Computed values

According to rev-vdW-DF2, H2O* → OH* + H* on Ru(0001) already carrying 2.9 × 10¹⁴ CH2CHCH2/cm² (surface cell area 1.02 nm²) (remark: this method missed its lab check on clean surfaces' barriers; it binds differently on the clean surface) has a transition-state destabilisation relative to the clean surface, both energies referenced to the gas (positive = less stable) of -0.05 eV.